First-principles data

At the the study of a defect (r2SCAN, against HSE06's band edges) level, a Cu_i center in aluminum tin oxide (Al2SnO5) (Cmcm, No. 63) shows a defect formation energy at mid-gap under the most favorable growth conditions of 1.30 eV and a formation energy of interstitial Cu at mid-gap, referenced to elemental Cu of 1.30 eV.
According to the study of a defect (r2SCAN, against HSE06's band edges), Pd on B's site in BN (F-43m) has a defect formation energy at mid-gap under the most favorable growth conditions of 10.80 eV.
According to the study of a defect (r2SCAN, against HSE06's band edges, with one trapped carrier's self-interaction removed), a Ni_i center in tausonite (SrTiO3) has a defect formation energy at mid-gap under the most favorable growth conditions of 1.38 eV and an interstitial E_f at EF = Eg/2 (elemental chemical potential) of 1.38 eV.
At the the study of a defect (r2SCAN+rVV10, against HSE06's band edges) level, a H_i center in ordered Sb2Se2.625S0.375 (P-1, No. 2) shows a defect formation energy at mid-gap under the most favorable growth conditions of 1.06 eV.
According to the study of a defect (r2SCAN, against HSE06's band edges), a Cu_Al center in yttrium aluminium monoclinic (Y4Al2O9) has a defect formation energy at mid-gap under the most favorable growth conditions of 0.73 eV.
According to the study of a defect (r2SCAN, against HSE06's band edges), a Cu_i center in yttrium scandium nitride (Y2ScN3) (P-3m1, No. 164) has a defect formation energy at mid-gap under the most favorable growth conditions of 2.96 eV and an interstitial E_f at EF = Eg/2 (elemental chemical potential) of 2.96 eV.
At the the study of a defect (r2SCAN+rVV10, against HSE06's band edges) level, a Co_i center in AgCuInGaTe4 (I-4, No. 82) shows a defect formation energy at mid-gap under the most favorable growth conditions of 1.93 eV and an interstitial E_f at EF = Eg/2 (elemental chemical potential) of 1.93 eV.
According to the study of a defect (r2SCAN+rVV10, against HSE06's band edges), a H_i center in ordered Bi2Se0.5S2.5 (C2/m, No. 12) has a defect formation energy at mid-gap under the most favorable growth conditions of 0.10 eV.
At the the study of a defect (r2SCAN+rVV10, against HSE06's band edges, with one trapped carrier's self-interaction removed) level, a C_Se center in ordered Mg0.5Zn0.5Se (Pmn21, No. 31) shows a defect formation energy at mid-gap under the most favorable growth conditions of 3.99 eV and a mid-gap defect formation energy minimised over sites and allowed chemical potentials of 3.99 eV.
According to the study of a defect (r2SCAN, against HSE06's band edges, with one trapped carrier's self-interaction removed), a F_i center in moganite-type AlPO4 (P2/c, No. 13) has a defect formation energy at mid-gap under the most favorable growth conditions of 0.40 eV and an interstitial E_f at EF = Eg/2 (elemental chemical potential) of -2.27 eV.
At the the study of a defect (r2SCAN+rVV10, against HSE06's band edges) level, a Zn_Al center in ordered In0.875Al0.125As (F-43m, No. 216) shows a defect formation energy at mid-gap under the most favorable growth conditions of 0.13 eV and a mid-gap defect formation energy minimised over sites and allowed chemical potentials of 0.13 eV.
According to the study of a defect (r2SCAN, against HSE06's band edges), As on Te's site in Al2GeTe (I-42d) has a defect formation energy at mid-gap under the most favorable growth conditions of 0.26 eV.
At the the study of a defect (r2SCAN, against HSE06's band edges) level, an O_i center in copper tin sulfide (Cu4Sn7S16) (R3m, No. 160) shows a defect formation energy at mid-gap under the most favorable growth conditions of 1.76 eV and an interstitial E_f at EF = Eg/2 (elemental chemical potential) of -0.80 eV.
According to the study of a defect (r2SCAN+rVV10, against HSE06's band edges, with one trapped carrier's self-interaction removed), In on Mg's site in Mg4CdTe5 (P3m1) has a defect formation energy at mid-gap under the most favorable growth conditions of 0.32 eV.
According to the study of a defect (r2SCAN, against HSE06's band edges), a Rh_i center in Al2SiTe (I-42d, No. 122) has a defect formation energy at mid-gap under the most favorable growth conditions of 3.54 eV and an interstitial E_f at EF = Eg/2 (elemental chemical potential) of 0.69 eV.
According to the study of a defect (r2SCAN, against HSE06's band edges), a Mg_i center in AgGeSiP3 (Cm, No. 8) has a defect formation energy at mid-gap under the most favorable growth conditions of 2.94 eV and an interstitial E_f at EF = Eg/2 (elemental chemical potential) of 1.20 eV.